When WCoNi2 [No. 119] is calculated with DFT-r2SCAN, the density of states within about 0.4 eV of the Fermi level is 0.743 states/eV per atom. We ran DFT-PBEsol on Pt substituting for Co in Fe6CoNi5 [P4/mmm] (1 in 4) and found that its density of states within about 0.4 eV of the Fermi level is 0.946 states/eV per atom, its spin polarisation near the Fermi level is -19.87 %, its net spin moment of the cell is 78.38 μB and its largest spin moment on one atom is 2.608 μB.